the aqueous equilibrium [AsO2(HO2)(OH)]⁻ + H2O2 ⇌ [AsO2(HO2)2]⁻ + H2O, ligand, in any protonation state: peroxide; ωB97M-V/C-PCM//B3LYP-D4 with no outer waters (remark: not checked against measurements, and ωB97M-V/SMD's mean absolute error on binding constants is 8.1 log units); log_10 K (25 °C): -3.4
polar orthorhombic (Pca21) HfO2 with Ca on 6.25% of the cation sites and compensating vacancies on 3.12% of the O sites, (111) film at 0% biaxial strain, one quasi-random Hf30Ca2O62 cell; r²SCAN+rVV10; unit-cell volume per cation site: 33.47 Å3; mean polar shift of the anions from ideal fluorite positions: 0.267 angstrom; σ∥ (mean in-plane stress, tensile positive): 0.2 GPa
a free-standing (111) film of 5 cation layers cut from polar orthorhombic (Pca21) Hf0.5Zr0.5O2, polar axis c, Hf and Zr in alternate planes, at +3% biaxial strain, bare; r²SCAN on r²SCAN+rVV10 geometries (remark: not checked against measurements); excess energy of the equally strained parent bulk over the zero-strain bulk monoclinic polymorph (P21/c): 104.6 meV per cation; vacuum level on the side the polarization points toward minus that on the opposite side: -0.53 eV
gas-phase ligand-exchange TS for MoOCl3 + Si2H6 → MoH(O)Cl2 + SiH3SiH2Cl, doublet path; ωB97X-D3(BJ); r(Si–Cl) for the bond being formed: 2.36 angstrom; Mayer bond index for the forming Si-Cl bond: 0.60
P–Hf pair (neutral atoms, isolated), lowest electronic state found, the interaction energy over the bare nuclei's repulsion; scalar-relativistic r²SCAN (remark: not checked against measurements); screening function at an interatomic distance of 0.25 Å: 0.162; screening function at an interatomic distance of 0.3 Å: 0.123; screening function at an interatomic distance of 0.35 Å: 0.0961; screening function at an interatomic distance of 0.4 Å: 0.0763; screening function at an interatomic distance of 0.45 Å: 0.0610; screening function at an interatomic distance of 0.5 Å: 0.0488
splitting of chemisorbed CH2CCHCCH2 into adsorbed CH2CCHCCH and a hydrogen adatom on Al-terminated RuAl(100); RPBE//rev-vdW-DF2 (remark: not checked against measurements); ΔE_rxn (species adsorbed separately): 0.59 eV
gas-phase ligand-exchange reaction TiF4 + Zn(C2H5)2 → Ti(C2H5)F3 + Zn(C2H5)F; PW6B95-D3(BJ)//ωB97X-D3(BJ) (remark: not checked against measurements); enthalpy change of the reaction at 298 K: 58.8 kJ mol⁻¹
wurtzite AlN [P63mc], interstitial C, charge +2, no free-carrier scattering, 1e20 defects/cm³, averaged over directions; HSE06 (partly with r²SCAN force constants) + T-matrix and Boltzmann transport (remark: the same calculation in r2SCAN missed its lab check on dopants that give free carriers; the defect's scattering is probably a little low; from a small supercell, whose images affect the defect strongly; rough, as a distortion around the defect is nearly unstable); κ_lat at 300 K with defect-induced IFC changes alone (defect mass set to zero): 107 W/(m·K)
wurtzite GaN [P63mc], Sc on Ga's site next to a vacancy of N, net spin 1 μB at charge +2 and 0 μB at charge +1; HISS (remark: such values missed their lab check); free-to-bound emission linewidth at 0 K (electron capture in charge state +2): 0.42 eV
gas-phase reaction GeHBr3 → GeBr3 + H; a collision-limit estimate on PBE0-D3(BJ) (remark: not checked against measurements); log10 of an upper bound on the high-pressure rate constant in s⁻¹ at 200 °C: -15.9; log10 of an upper bound on the high-pressure rate constant in s⁻¹ at 300 °C: -10.2; log10 of an upper bound on the high-pressure rate constant in s⁻¹ at 400 °C: -6.2
gas-phase reaction Ni(CH2CHCH2)2 → Ni + CH2CHCH2CH2CHCH2; ωB97M-V//PBE0-D3(BJ) (remark: this method missed its lab check on main-group barriers; the saddle lies below the separated products; the products need a change of spin); enthalpy of activation at 298 K for a single step: 138.0 kJ mol⁻¹
gas-phase reaction Mo((CH3)3CN)2Cl2 → Mo((CH3)3CN)(NH)Cl2 + CH3C(CH2)CH3; PBE0-D3(BJ); absolute value of the TS imaginary frequency: 437 cm⁻¹; r(C···H) of the scissile bond in the transition structure: 1.154 angstrom; r(C···N) of the scissile bond in the transition structure: 2.729 angstrom; N–H distance in the transition state, forming bond: 1.787 angstrom
splitting of chemisorbed CH3CCH2 into adsorbed CH2CCH2 and a hydrogen adatom on Si-terminated NiSi2(111); r²SCAN+rVV10//rev-vdW-DF2 (remark: not checked against measurements); ΔE_rxn (species adsorbed separately): -0.15 eV
vacancy-compensated Sb-doped Pca2₁ ZrO2, Sb on 6.25% of cation sites and vacancies on 1.56% of O sites, stress-free, one quasi-random Zr30Sb2O63 cell; DFT-HSE06 (remark: not checked against measurements); average high-frequency dielectric constant ε∞: 4.78
the gas-phase dissociative ionization e⁻ + GaH2Et → GaHEt + H⁺ + 2 e⁻; PBE0-D3(BJ)//ωB97X-D3(BJ) (remark: not checked against measurements); 0 K thermochemical threshold energy: 16.90 eV
gas-phase reaction GeMe3Br → GeMe2Br + Me; a collision-limit estimate on ωB97M(2)//PBE0-D3(BJ) (remark: not checked against measurements); log10 of an upper bound on the high-pressure rate constant in s⁻¹ at 200 °C: -18.6; log10 of an upper bound on the high-pressure rate constant in s⁻¹ at 300 °C: -12.0; log10 of an upper bound on the high-pressure rate constant in s⁻¹ at 400 °C: -7.5
gas-phase dissociative electron attachment e⁻ + TiH(NHMe)3 → Ti(NHMe)3 + H⁻; B2GP-PLYP-D3(BJ)//ωB97X-D3(BJ) (remark: not checked against measurements); 0 K thermochemical threshold energy: 2.30 eV
β-Si3N4(0001) with 6.0 NH2 and 6.0 NH per nm², N atom (in C4H14N3Ti; bonded to 2 H and Ti; donating an H bond to N) of the adsorbed product of the step N-Ti(NMe2)3* + NH3 → N-Ti(NH2)(NMe2)2* + HNMe2 (earlier: Ti(NMe2)4 binds at N-H and loses NMe2 as HNMe2), coverage 0.67 per nm²; HSE06 ΔSCF on r²SCAN+rVV10 geometries (remark: not checked against measurements; the product may have lower forms); shift in N 1s core ionisation energy relative to nitrogen attached to 3 H in NH3 gas: -3.87 eV
the reaction cyclo[CCCHCHCHCH]* → cyclo[CCCCHCHCH]* + H* on Rh(211); optB88-vdW//rev-vdW-DF2 (remark: not checked against measurements); ΔE_rxn (species adsorbed separately): 0.26 eV
gas-phase dissociative electron attachment e⁻ + MoO2Cl2(OMe2) → MoO2Cl(OMe2)⁻ (as loosely held pieces) + Cl; B2GP-PLYP-D3(BJ)//ωB97X-D3(BJ) (remark: not checked against measurements; a ground state's spin is unsure); 0 K thermochemical threshold energy: 2.37 eV
MgO [Fm-3m], interstitial C, neutral, 2 unpaired electrons, 1e20 defects/cm³; r²SCAN + T-matrix and Boltzmann transport (remark: this method missed its lab check; leaves out scattering by the defect's spin or reorientation); κ_lat at 300 K with boundary scattering (L = 20 nm): 15.4 W/(m·K); κ_lat at 300 K with boundary scattering (L = 100 nm): 23.4 W/(m·K); κ_lat at 300 K with boundary scattering (L = 1000 nm): 31.2 W/(m·K)
gas-phase ion-pair dissociation e⁻ + CH2BrI → CH2Br⁺ + I⁻ + e⁻; B2GP-PLYP-D3(BJ)//ωB97X-D3(BJ) (remark: not checked against measurements); 0 K thermochemical threshold energy: 7.76 eV
3C-GaP, complex of P-site O and Ga-site Si, in its lowest form at each charge; DFT-HSE06 (remark: not checked against measurements); V_rel (q = 0): -17.5 Å3; (dE_f/dε_∥)_min over orientations, (001) biaxial strain, tension positive, q = 0: 19 meV/%; (dE_f/dε_∥)_max over orientations, (001) biaxial strain, tension positive, q = 0: 291 meV/%; dE_f/dε for uniaxial stress ∥ [110] (ε > 0 in tension, q = 0, min. over orientations): -12 meV/%; strain derivative of the defect formation energy for uniaxial stress along [110] (tensile strain positive), charge state 0, maximum over defect orientations: 163 meV/%
amorphous HfO2 on amorphous In3GaZn2O8, added N atom (bonded to 1 H at 1.02 Å, 1 Zn at 2.07 Å and 3 In at 2.15 to 2.36 Å; 2.6 Å into the amorphous In3GaZn2O8 from the interface) at N on O's site with added H (charge 0; 2.4 Å into the amorphous In3GaZn2O8 from the interface) in a stack; DFT-HSE06 (remark: one small model of the interface; a lower structure may be missing); q_N (IAO, ground state): -1.07 e
InGaZnO4 [P2/m], Zn on Ga's site, Ga and Zn ordered in rows, charge -1, atom: O with 1 Ga at 1.86 Å and 3 Zn at 1.95 to 2.21 Å, 2.0 Å from the defect; DFT-r2SCAN; ground-state Bader charge of O: -1.29 e; Δq_Bader(O) relative to the pristine bulk: 0.01 e
monoclinic HfO2 [P21/c], F on O's site next to interstitial H, charge -1, spin 1/2, on the O site with 3 Hf at a mean 2.08 Å, about C1 symmetry, nucleus: Hf with 7 O at 2.07 to 2.30 Å, 3.25 Å from the atom with the most spin; DD-PBE0 on HSE06 geometries (remark: this charge is never the stable one); spin density integrated over the atom's Voronoi cell: 0.203 electrons
pristine Mo(110), ordered monolayer of the carboxylic acid C7H6O2 (R-COOH → RCOO* + ½ H2, R = phenyl); rev-vdW-DF2 (remark: not checked against measurements; a small difference, which magnifies errors; at one density or more, a carboxylate has bent over, and binds through its carbon too); ΔE per added molecule (3.58 → 4.09 molecules/nm², ΔE < 0 favorable): -2.2 eV; ΔE per added molecule (4.09 → 4.77 molecules/nm², ΔE < 0 favorable): -2.2 eV
the aqueous cleavage of the Si-O bond of Si(CH3)(OH)2-OSi(OH)3 (a cluster model of a low-k organosilicate) by HF, 3 further explicit waters, etchant at 1 mol/L, associative path; ωB97M-V/SMD//B3LYP-D4 (remark: this method missed its lab check); G(reactant complex) − G(separated reactants) at 25 °C: 17.9 kJ mol⁻¹; free energy of the Si–F bond-forming transition state TS1 relative to the isolated reactants at 25 °C: 75.2 kJ mol⁻¹; Gibbs energy of the addition intermediate at 25 °C measured from the isolated reactants: 53.7 kJ mol⁻¹; G_rel of transition state 2 (H transfer and Si–O bond rupture, 25 °C, zero at the isolated reactants): 55.8 kJ mol⁻¹; G(product complex) − G(separated reactants) at 25 °C: 6.7 kJ mol⁻¹
the reaction Ni(iPr-amd)* → Ni* + iPr-amd* on Ni-terminated δ-Ni2Si(100) (axes b < a < c), iPr-amd: N,N'-diisopropylacetamidinate; r²SCAN+rVV10//rev-vdW-DF2 (remark: this method puts whole depositions too far uphill); ΔE_rxn (species adsorbed separately): 0.20 eV
gaseous FeO⁻, quartet, anion of: iron monoxide; ωB97X-D3(BJ); stockholder (Hirshfeld) charge on Fe: -0.40 e; stockholder (Hirshfeld) charge on O: -0.60 e; Hirshfeld spin density on Fe: 2.75; Hirshfeld spin density on O: 0.25
bilayer of α-In2Se3-type Ga2S3 (fourfold side up) on α-In2Se3-type Ga2S3 (fourfold side down) midway between AbBcA BaCcB and AbBcA CbAaC stacking, sites lettered from the bottom, anions in capitals; HSE06-D3(BJ) on r²SCAN+rVV10 geometries (remark: not checked against measurements; sensitive to the layer spacing, which this method didn't relax); E_tot − E_tot(AbBcA BaCcB stacking): 20.84 meV per unit cell
Al-substituted β-Ga2O3 (C2/m, Al on Ga sites, Al/(Al+Ga) = 8.33 at.%, 3.2×10²¹ cm⁻³), periodic array of neutral dopants, site beside 6 O, at the undoped r2SCAN lattice, site symmetry m, no spin-orbit coupling; TASK on r²SCAN geometries (remark: not checked against measurements; another form is close in energy, and other methods may prefer it); host-band free-carrier count per dopant: 0.00